Calculated properties

cubic TiLaO3 (space group Pm-3m)
functional: SCAN
mean density of states in a window of roughly ±0.2 eV centred on E_F: 0.412 states/eV per atom